DFT results

Compound & Symmetry & System & Functional & Remark & Energy of substitution [eV] \\
\hline
Ca₅Ga₂Al & #69 & point defect In_{Ga}, 1 in 8 & r2SCAN+SOC & doubtful: it includes the strain energy of another functional's geometry & 0.13 \\
2H-WTe₂ & #194 & point defect Ce_{W}, 1 in 8 & r2SCAN+rVV10 & - & -0.98 \\
Ti2Rh & I4/mmm & Pd substituting for Rh, 1 in 9 & HSE06 & doubtful & 0.95 \\
MAX-phase Nb₂GaC & - & point defect Cd_{Ga}, 1 in 8 & r2SCAN & - & 1.06 \\
L12 Pt₃Ag & #221 & point defect As_{Ag}, 1 in 8 & SG4 & - & -0.43 \\
wadsleyite (Mg2SiO4) & Imma & Ag substituting for Si, 1 in 8 & PBEsol & - & 11.56 \\
MnGaGe & #129 & point defect Pb_{Ga}, 1 in 8 & r2SCAN & - & 1.26 \\
InGa₇Sb₈ & #8 & point defect Bi_{Sb} (site 8 of 8), 1 in 24 & SevenNet-0 (machine-learned potential) & - & 0.32 \\